borophosphosilicate glass with three B and two P to 14 Si (modelled as Si28B6P4O75), reaction P=O + NH3 → P(NH2)-OH of one molecule with one P=O bond, at one 1.45 Å bond picked as typical, with the attacked P bonded to O at 1.45, O at 1.56, O at 1.56 and O at 1.58 Å, and the double bond's O to 1 P, at the transition state
functional: r2SCAN+rVV10
remark: the glass is a bond-switching model
q_Bader(attacked P): 3.72 e
net Bader charge on the double-bond oxygen: -1.42 e
Bader charge q of the N from the incoming molecule: -1.43 e
Bader effective charge of the H atom that undergoes transfer: 0.59 e

P2O5-SiO2 glass with an atomic ratio Si:P of 8:1 (model composition Si₃₂P₄O₇₄), reaction P=O + HF → P(F)-OH of one molecule with one P=O bond, at one 1.46 Å bond picked for a low transition state, with the attacked P bonded to 4 O, and the double bond's O to 1 P, with the molecule beside it, before it reacts
functional: r2SCAN+rVV10
remark: the glass is a bond-switching model
q_Bader(attacked P): 3.78 e
net Bader charge on the double-bond oxygen: -1.48 e
Bader charge q of the F from the incoming molecule: -0.81 e
Bader effective charge of the H atom that undergoes transfer: 0.76 e